a-HfO$_{2}$ with OH coverage of 6.7 nm⁻², surface O atom (bonded to 3 Hf, and to Zr of the adsorbate; 2.6 Å below the adsorbate-free surface's top heavy atom) beside the adsorbed product of the step O-H* + Zr(NMe2)4 → O-Zr(NMe2)3* + HNMe2, surface coverage 0.84 nm⁻²; HSE06 ΔSCF on r2SCAN+rVV10 geometries (remark: its lab check passed, but had no case like this; one small patch, and a learned potential made the glass; the product may have lower forms); O 1s BE (vs. E$_{vac}$ of the adsorbate-free surface, one-point calibration to experiment) 534.86 eV; O 1s relative binding energy (substrate line set to zero) 0.51 eV
a-ZrO$_{2}$ between two TiN(001) contacts (5.2 extra O/nm²), added O atom (bonded to 6 Ti at 2.19 to 2.21 Å; 4.3 Å into the electrode from the electrode's outer plane) at O on N's site (4.3 Å into the electrode from the electrode's outer plane) in a stack; PBEsol ΔSCF on r2SCAN geometries (remark: atoms' shifts narrowly missed their lab check; one small model of the interface); O 1s BE (vs. E$_{F}$, calibrated to one measured line) 531.59 eV